Zr$_{2}$MgN [R$\bar{3}$m], dilute limit of Bi doping by r2SCAN meta-GGA => dissolution energy of bismuth -1.00 eV, ΔH$_{sol}$(Bi) at saturation 0.09 eV, volume change per Bi solute atom -2.9 Å3
ordered Hf$_{0.8}$Zr$_{0.2}$C [I4/m], dilute limit of Bi doping by DFT (PBEsol) => dissolution energy of bismuth 6.11 eV, ΔH$_{sol}$(Bi) at saturation 6.13 eV, volume change per Bi solute atom 23.4 Å3
Zr$_{2}$Hf$_{2}$N$_{3}$ [C2/m], dilute limit of Bi doping by r2SCAN meta-GGA => dissolution energy of bismuth 4.46 eV, ΔH$_{sol}$(Bi) at saturation 5.32 eV, volume change per Bi solute atom 11.0 Å3
Ta$_{2}$HfN [P4/nmm], dilute limit of Bi doping by DFT-LDA => dissolution energy of bismuth 1.42 eV, ΔH$_{sol}$(Bi) at saturation 1.44 eV, volume change per Bi solute atom 5.4 Å3
B20 CoSi [P213], dilute Bi solute by DFT-LDA => dissolution energy of bismuth 3.52 eV, ΔH$_{sol}$(Bi) at saturation 3.52 eV, volume change per Bi solute atom 13.2 Å3
ZrYN$_{2}$ [R$\bar{3}$m], dilute limit of Bi doping by DFT (PBEsol) => dissolution energy of bismuth 3.48 eV, ΔH$_{sol}$(Bi) at saturation 3.48 eV, volume change per Bi solute atom 4.4 Å3
ordered TiGe$_{1.5}$Si$_{0.5}$ [C222$_{1}$], dilute limit of Bi doping by r2SCAN meta-GGA => dissolution energy of bismuth 1.41 eV, ΔH$_{sol}$(Bi) at saturation 1.41 eV, volume change per Bi solute atom 15.0 Å3
CoIr2 [Immm], dilute Bi solute by r2SCAN meta-GGA => dissolution energy of bismuth 2.15 eV, ΔH$_{sol}$(Bi) at saturation 2.24 eV, volume change per Bi solute atom 9.5 Å3
TiScN$_{2}$ [R$\bar{3}$m], dilute limit of Bi doping by r2SCAN meta-GGA => dissolution energy of bismuth 5.58 eV, ΔH$_{sol}$(Bi) at saturation 5.58 eV, volume change per Bi solute atom 10.8 Å3
PdNiSi$_{2}$ [Pmc2$_{1}$], dilute limit of Bi doping by r2SCAN meta-GGA => dissolution energy of bismuth 2.16 eV, ΔH$_{sol}$(Bi) at saturation 2.16 eV, volume change per Bi solute atom 14.2 Å3
Zr3Si2 [P4/mbm], dilute Bi solute by r2SCAN meta-GGA => dissolution energy of bismuth 0.11 eV, ΔH$_{sol}$(Bi) at saturation 0.95 eV, volume change per Bi solute atom 13.6 Å3
monoclinic Nb$_{6}$C$_{5}$, dilute limit of Bi doping by r2SCAN meta-GGA => dissolution energy of bismuth 5.71 eV, ΔH$_{sol}$(Bi) at saturation 5.71 eV, volume change per Bi solute atom 9.4 Å3
Ir$_{4}$Fe [I4/m], dilute limit of Bi doping by r2SCAN meta-GGA => dissolution energy of bismuth 2.59 eV, ΔH$_{sol}$(Bi) at saturation 2.67 eV, volume change per Bi solute atom 9.1 Å3
Mo$_{2}$Zr$_{2}$C$_{3}$ [C2/m], dilute limit of Bi doping by r2SCAN meta-GGA => dissolution energy of bismuth 4.84 eV, ΔH$_{sol}$(Bi) at saturation 4.84 eV, volume change per Bi solute atom 7.4 Å3
NiCo$_{7}$Si$_{16}$ [Fm$\bar{3}$m], dilute limit of Bi doping by r2SCAN meta-GGA => dissolution energy of bismuth 3.14 eV, ΔH$_{sol}$(Bi) at saturation 3.14 eV, volume change per Bi solute atom 14.8 Å3